Computed values

compound & space group & system & theory & remark & result \\
\hline
cubic yttrium(III) oxide & - & yttrium-site barium, position 8a, x/a = 0, y/b = 0, z/c = 0 & r2SCAN with HSE06 band edges & further charges may be stable & unpaired-electron count n$_{unp}$ at a net charge of 0 1; unpaired-electron count n$_{unp}$ at a net charge of -1 0.00 \\
2H-tungsten disulphide & P6$_{3}$/mmc & silicon in an interstitial position & r2SCAN+rVV10 with HSE06 band edges & - & unpaired-electron count n$_{unp}$ at a net charge of +2 0.00; unpaired-electron count n$_{unp}$ at a net charge of +1 1; unpaired-electron count n$_{unp}$ at a net charge of 0 0.00; unpaired-electron count n$_{unp}$ at a net charge of -2 0.00 \\
Cl$_{9}$Cs$_{5}$Nb$_{2}$S$_{4}$ & Immm & chlorine-site selenium, 8l site at (0, 0.25, 0.13) & r2SCAN+rVV10 with HSE06 band edges & further charges may be stable & unpaired-electron count n$_{unp}$ at a net charge of 0 1; unpaired-electron count n$_{unp}$ at a net charge of -1 0.00 \\
N$_{3}$NbSr$_{2}$ & C2/c & niobium on the strontium site, Wyck. 8f, x/a = 0.23, y/b = 0.12, z/c = 0.42 & r2SCAN with HSE06 band edges & - & unpaired-electron count n$_{unp}$ at a net charge of +3 0.00; unpaired-electron count n$_{unp}$ at a net charge of +2 1; unpaired-electron count n$_{unp}$ at a net charge of +1 2; unpaired-electron count n$_{unp}$ at a net charge of 0 3; unpaired-electron count n$_{unp}$ at a net charge of -1 0.00 \\